{"formula": "amorphous-phase InGaZnO4", "case": "Zn atom (bonded to 4 O; 3.73 Å from the defect) at interstitial H (charge -1; as a hydroxyl; nearest metals Zn at 2.4 Å, Ga at 2.6 Å, In at 2.6 Å, In at 2.9 Å and Zn at 3.2 Å)", "xc": "DFT-r2SCAN", "remark": "not checked against measurements; a learned potential made the glass; it may ionize in a larger cell; metals trap two of the electrons, and in HSE06 such forms are almost never as stable as charge +1; includes a lasting rearrangement of the glass; without the cell's charged background, about 0.2 eV higher per unit of positive charge; with the core hole its sign may differ", "initial-state ΔBE(Zn 1s) vs. the Zn mean in the defect-free film [eV]": -0.20, "Zn 1s binding energy shift in the initial-state approximation, relative to the same atom without the defect [eV]": -0.03}